crystal  case  functional  remark  result
clean (111) surface of bixbyite In2O3  ligand transfer O* + SOF2 → O-SOF* + F*, which hands F to a top In atom (originally bonded to 5 O), cell area 1.78 nm²  RPBE//r²SCAN+rVV10  not checked against measurements  reaction energy (from the separated reactants to the product) 0.30 eV
amorphous Ta2O5 with 4.7 OH/nm²  reaction O-H* + O-TiCl3* → (O)2TiCl2* + HCl (later ligand exchange; following O-H* + TiCl4 → O-TiCl3* + HCl; the grafted Ti is bonded to two O and one OH of the surface), surface supercell of 1.27 nm²  r²SCAN+rVV10  not checked against measurements; may be largely strain; one patch of a glass that a learned potential made  reaction energy (to the separated products) 0.67 eV; reaction energy (to the adsorbed products, before desorption) 0.40 eV; desorption energy of the gaseous product 0.27 eV
the reaction CH3CHCH2* → CH2CHCH2* + H* on Al/Cu-terminated θ-CuAl2(101)  -  optB88-vdW//rev-vdW-DF2  not checked against measurements; the surface itself rearranges  reaction energy (each species adsorbed separately) 0.04 eV
the reaction SiH2I2* → SiHI2* + H* on Si-terminated C54-TiSi2(111) precovered with 8.8 Si per nm²  1.36 nm² cell  r²SCAN+rVV10//rev-vdW-DF2  not checked against measurements  reaction energy (each species adsorbed separately) -0.79 eV
otherwise H-covered diamond(110)  reaction BH2* → BH* + H* (decomposition of an adsorbed fragment; the group's H moves to a surface C atom that is bonded to its site) at two bonded surface atoms (C-BH2 and bare C), 1.07 nm² cell  HSE06-D3(BJ)//r²SCAN+rVV10  not checked against measurements; other bonds change too; the surface rearranged as it relaxed  reaction energy 0.14 eV
AlFI2* dissociation to AlI2* + F* on the (110) face of Al-terminated D0₂₃ (ZrAl3-type) ZrAl3  -  RPBE//rev-vdW-DF2  this method puts whole depositions too far uphill  reaction energy (each species adsorbed separately) 0.15 eV
the reaction MoO2I2* → MoO2I* + I* on Mo/Si-terminated tetragonal MoSi2(110)  -  optB88-vdW//rev-vdW-DF2  this method puts whole depositions too far uphill  reaction energy (each species adsorbed separately) 0.07 eV
reaction Hf(CH3O)(MeCp)2(NH)* → Hf(MeCp)2(NH)* + CH3O* on Hf/N-terminated HfN(100)  -  r²SCAN+rVV10//rev-vdW-DF2  this method puts whole depositions too far uphill; an adsorbate's ring lies on the surface, and has nearly left its metal  reaction energy (each species adsorbed separately) -0.34 eV
the reaction cyclo[C(CH3)(NCH3)N(CH3)Si]* → SiC(CH3)(NCH3)2* on Ni(111)  -  rev-vdW-DF2  not checked against measurements; a bond is so stretched that an adsorbate may be little more than its pieces  reaction energy (each species adsorbed separately) 1.17 eV
amorphous-phase WO3  reaction W-O + H2O → W-OH + H-O of one molecule with one W-O bond, one scissile bond of 2.06 Å selected for a low-lying transition state, with 6 O around the target W and 2 W around the leaving O, whose other bond is at 105° to it  r²SCAN+rVV10  this method missed its lab check on reaction energies; a learned potential made the glass; other bonds change too; its cells are open ones, with large voids; the search is unsure in glasses with a metal; the molecule falls apart with no barrier; includes a lasting rearrangement of the glass  reaction energy (from the free gas and the empty glass, negative if favourable) -0.85 eV
elementary step N2H4* + Cl* ⟶ NH2NH* + HCl* on Cl-precovered Ir(111) at 7.8 Cl per nm²  A = 1.03 nm²  r²SCAN+rVV10//rev-vdW-DF2  not checked against measurements; the layer rearranges into a higher form than its reference, and a lower one may exist; the search may have missed a lower arrangement of the layer  reaction energy (each species adsorbed separately) 1.03 eV
silicon-rich hydrogenated amorphous silicon nitride (SiN:H) with 13% H (modelled as Si52N56H16)  reaction Si-Si + HCl → Si-Cl + H-Si of one molecule with one Si-Si bond, at one 2.6 Å bond picked for a low product, with the attacked Si bonded to 2 N and 2 Si, and the leaving Si to 1 N and 3 Si at angles of 109°, 112° and 126° to the bond  r²SCAN on r²SCAN+rVV10 geometries  the same calculation in r2SCAN+rVV10 missed its lab check on reaction energies; the glass is a bond-switching model; the molecule splits at another bond first  reaction energy (from the free gas and the empty glass, negative if favourable) -0.72 eV